Computed values

GeSiF6 (space group C2/c), (10-1) surface / r2SCAN+rVV10 / ionization energy: 9.35 eV
barium calcium tungstate (space group I4/m), (100) surface / r2SCAN+U / ionization energy: 5.34 eV
CaGeSeO6 (space group P-6c2), (11-24) surface / DFT (r2SCAN) / ionization energy: 7.10 eV
tungsten trioxide (space group P2/c), (011) surface / DFT (r2SCAN) / ionization energy: 8.24 eV
Sr2PbTiO6 (space group P21/c), (010) surface / DFT (r2SCAN) / ionization energy: 6.37 eV
BaPdO3 (space group P63/mmc), (10-10) surface / r2SCAN+rVV10 / ionization energy: 4.24 eV
galena (lead sulfide) (space group Fm-3m), (100) surface / DFT (r2SCAN) / ionization energy: 4.41 eV; vs lab value: PbS (Fm-3m): ionisation energy 5 eV (photoemission threshold)
molybdenum ditelluride (space group R-3m), (0001) surface / r2SCAN+rVV10 / ionization energy: 5.03 eV; vs lab value: MoTe2 (P63/mmc): ionisation energy 4.9 eV ((0001) face, photoemission)
FeSn2SbO8 (space group Immm), (010) surface / r2SCAN+U / ionization energy: 7.55 eV
cinnabar HgTe (space group P3121), (10-10) surface / DFT (r2SCAN) / ionization energy: 5.21 eV; vs lab value: HgTe (F-43m): ionisation energy 5.5 eV (photoelectric threshold)
RbSnBi (space group C2221), (110) surface / DFT (r2SCAN) / ionization energy: 3.96 eV
RuAsSe (space group P21), (100) surface / r2SCAN+rVV10 / ionization energy: 5.27 eV
LuMgFeO4 (space group R3m), (11-20) surface / r2SCAN+U / ionization energy: 4.89 eV
AgBi3O6 (space group P21/c), (011) surface / DFT (r2SCAN) / ionization energy: 5.48 eV
sulvanite-type copper tantalum selenide, (100) surface / r2SCAN+rVV10 / ionization energy: 4.71 eV
SnGeO3 (space group R-3), (0001) surface / r2SCAN+rVV10 / ionization energy: 5.35 eV
HgCdTe2 (space group I-42d), (110) surface / DFT (r2SCAN) / ionization energy: 5.29 eV
Ti3SnO7 (space group P21/m), (110) surface / DFT (r2SCAN) / ionization energy: 5.91 eV
Ba2HfO4 (space group I4/mmm), (001) surface / DFT (r2SCAN) / ionization energy: 3.82 eV
Ba2HgO4 (space group I4/mmm), (110) surface / DFT (r2SCAN) / ionization energy: 5.69 eV
CsTa3O8 (space group R-3c), (01-12) surface / DFT (r2SCAN) / ionization energy: 6.14 eV
Ca2GaAlO5 (space group Ima2), (010) surface / DFT (r2SCAN) / ionization energy: 6.25 eV
Cs7Cu7O12(O2)2 (space group C2/m), (110) surface / r2SCAN+U / ionization energy: 4.07 eV
ThVN3 (space group R3c), (11-20) surface / DFT (r2SCAN) / ionization energy: 5.13 eV
La2O3 (space group R-3c), (01-12) surface / DFT (r2SCAN) / ionization energy: 3.98 eV
LiNiSbO4 (space group Pmc21), (010) surface / r2SCAN+U / ionization energy: 6.70 eV
KAgSe2 (space group P4/mbm), (100) surface / r2SCAN+rVV10 / ionization energy: 5.71 eV
potassium lutetium double molybdate (space group Pbcn), (010) surface / DFT (r2SCAN) / ionization energy: 5.82 eV
ZnBe5Te6 (space group P3m1), (11-20) surface / DFT (r2SCAN) / ionization energy: 5.52 eV
K2PdP2 (space group Cmcm), (110) surface / r2SCAN+rVV10 / ionization energy: 1.79 eV
ScInS2 (space group R-3m), (0001) surface / r2SCAN+rVV10 / ionization energy: 4.70 eV
Sr2HgGe (space group Fm-3m), (111) surface / DFT (r2SCAN) / ionization energy: 2.59 eV